DFT results

orthorhombic RhSi in No. 62, P interstitial, most stable site, P taken from PH3 with release of H2; r2SCAN+rVV10 on rescaled r2SCAN geometries (remark: not checked against measurements; the lowest interstitial has a host atom off its site, which may take a high barrier to reach; in the undisturbed crystal it would dissolve less, bind to vacancies more strongly and perhaps move faster); solution energy (without zero-point energy): 2.38 eV; solution energy (with zero-point energy from r2SCAN): 2.19 eV
NbSi2 in P6222, interstitial Re; PBEsol on r2SCAN geometries (remark: not checked against measurements); solution energy (against bulk Re): 4.10 eV
Ni2Al3 in P-3m1, interstitial N, most stable site, N taken from NH3 with release of H2; RPBE on rescaled r2SCAN geometries (remark: not checked against measurements; the lowest interstitial has a host atom off its site, which may take a high barrier to reach; in the undisturbed crystal it would dissolve less, bind to vacancies more strongly and perhaps move faster); solution energy (without zero-point energy): 1.85 eV; solution energy (with zero-point energy from r2SCAN): 1.44 eV
TiN in Fm-3m, P trapped at a vacancy of N, P next to 6 Ti, including the vacancy's formation, P taken from PH3 with release of H2, removed N referred to the pure element; PBEsol on rescaled r2SCAN geometries (remark: not checked against measurements); solution energy (without zero-point energy): 4.36 eV; solution energy (with zero-point energy from r2SCAN): 4.22 eV
excess Zr atom in non-crystalline Si3N4, charge +2, Fermi level at mid-gap, mean over cells' lowest sites; r2SCAN+rVV10 on r2SCAN geometries (remark: not checked against measurements; a learned potential made the glass; the guest binds to a flaw of the glass in some cells); solution energy (against bulk Zr): 0.08 eV; solution energy (against a free Zr atom): -5.88 eV
Ta2AlC in P63/mmc, interstitial Cd; r²SCAN (remark: not checked against measurements; it pushes an atom of Al off its site); solution energy (against bulk Cd): 3.18 eV
amorphous Nb2O5, one H2O molecule, at one cell's lowest site, centred 2.4 Å from the nearest atom of the undisturbed glass, closest contact H to O 1.64 Å; r2SCAN on r2SCAN+rVV10 geometries (remark: not checked against measurements; a learned potential made the glass; for the intact gas, which may also react with the glass); solution energy (from the free gas, negative if bound): -1.25 eV
ZrSiO4 in the amorphous state, one N2 molecule, at one cell's lowest site, centred 2.71 Å from the nearest atom of the undisturbed glass, closest contact N to Zr 2.51 Å; r2SCAN on r2SCAN+rVV10 geometries (remark: not checked against measurements; a learned potential made the glass; bonds of the glass change); solution energy (from the free gas, negative if bound): 0.09 eV
cubic RuSi in No. 221, Re dopant on a Si site; optB86b-vdW on r2SCAN geometries (remark: not checked against measurements; may not be converged with the cell's size); solution energy (against bulk Re and bulk Si): 3.56 eV
excess W atom in non-crystalline Zr2Al2O7, charge +3, Fermi level at mid-gap, mean over cells' lowest sites; PBEsol on r2SCAN geometries (remark: not checked against measurements; a learned potential made the glass); solution energy (against bulk W): 2.00 eV; solution energy (against a free W atom): -7.15 eV
excess Mo atom in non-crystalline La2Si2O7, charge +3, Fermi level at mid-gap, mean over cells' lowest sites; PBEsol on r2SCAN geometries (remark: not checked against measurements; a learned potential made the glass); solution energy (against bulk Mo): 1.16 eV; solution energy (against a free Mo atom): -5.96 eV
RhAl in Pm-3m, Co on Rh's site; r²SCAN (remark: not checked against measurements); solution energy (against bulk Co and bulk Rh): 1.30 eV